Computed values

Formula  Symmetry  Case  Functional  DOS near EF (about ±0.2 eV) [states/eV per atom]
TiNb2Al2  #127  same cell size and shape as TiMo2Al2  WC  0.729